With r2SCAN molecular dynamics, we obtain for one impact of a neutral 25 eV Ar atom on rearranged form of amorphous SiO2 with F (incident along the normal, on a line that passes 0.56 Å from F 1.4 Å below the top and 0.92 Å from Si 2.3 Å below the top, slab at 0 K) (remark: the total energy wasn't well conserved; one trajectory, not a mean; a learned potential made the glass) a max. recoil energy (target O atoms) of 8.51 eV, a max. recoil energy (target Si atoms) of 1.68 eV and a max. recoil energy (target F atoms) of 14.96 eV.